Formula, Space group, System, Theory, Result
GaIn₃Te₂Se₂, No. 22, (100) plane strained biaxially by +1%, PBE, lattice constant a 7.002 Å; lattice constant b 11.77 Å; lattice constant c 11.88 Å; density 5.613 g/cm³; mean distance to the nearest neighbour 2.911 Å; shortest distance from Te to its first shell of neighbours 2.840 Å
Al5BN3P3, Cm, at 3 GPa, LDA, volume 13 Å³ per atom